We ran r2SCAN+rVV10 on a free-standing (001) slab of tetragonal (P42/nmc) Hf0.5Zr0.5O2 with 6 cation layers (orientation referred to a 3.6 Å × 3.6 Å × 5.2 Å cell, cation planes alternately Hf and Zr, 1 surface O per 26 Å² on each face replaced with 2 F apiece) (remark: not checked against measurements; the film left that phase as it relaxed, and what it became depends on the search; the k-mesh can miss a band edge) and found that its ionization energy averaged over both surfaces is 8.14 eV, its EA (average of both surfaces) is 3.59 eV and its computed Eg (counting any surface states) is 4.55 eV.
We ran r2SCAN+rVV10 on a free-standing (001) slab of polar orthorhombic (Pca21) HfO2 with 2 cation layers (polar axis [001], no adsorbates, faces labeled by the initial (as-cut) polarization direction) (remark: not checked against measurements; the film left that phase as it relaxed, and what it became depends on the search; the k-mesh can miss a band edge) and found that its ionization energy I at the face with positive polarization charge is 7.57 eV, its IP (P⁻ surface) is 7.57 eV, its χ (P⁺ surface) is 2.77 eV, its electron affinity χ of the negatively poled surface is 2.77 eV and its computed Eg (counting any surface states) is 4.80 eV.